DFT results

crystal  system  functional  centre-to-ligand La–Cl distance [Å]  lanthanum–nitrogen distance [Å]  angle Cl-La-Cl [deg]  angle subtended at La by Cl and N [deg]
gaseous LaCl2(NCO)  name: dichloro(isocyanato)lanthanum  ωB97X-D3(BJ)  2.600  2.302  120  119